Computed values

* 1T'-TaTe2 (C2/m): optB88-vdW magnetic moment 0.0 μB per atom
* LiW2O4IBr4 (P-1): r²SCAN+rVV10 computed band gap 0.3 eV
* BaAg₉(201) surface (C2/m): PBEsol work function 3.1 eV
* W2MoReC4 (Amm2): PBEsol formation energy -0.2 eV per atom
* YWN₃ (C2/c): a learned potential, quasi-harmonic to first order, on a structure that the potential relaxed and DFT didn't mean linear thermal expansion at 300 K by a learned potential 2.8 10⁻⁶/K, mean linear thermal expansion from 300 to 1000 K by a learned potential 3.9 10⁻⁶/K, mean Grüneisen parameter at 300 K by a learned potential 0.17, thermal pressure coefficient at 300 K by a learned potential 0.35 MPa/K
* AgSi₂As₃(010) surface (Cc): r²SCAN+rVV10 surface energy 0.8 J/m²
* Ge₂Si (P4₂/ncm): r²SCANh computed least direct gap 2.13 eV, computed band gap with spin-orbit coupling 1.33 eV, density 4.28 g/cm³, energy above competing phases 51 meV/atom
* CrB-type YCo: r2SCAN magnetic moment 0.0 μB per atom; vs measured: YCo (amorphous): saturation moment per atom = 0.3 μB (film, 4.2 K)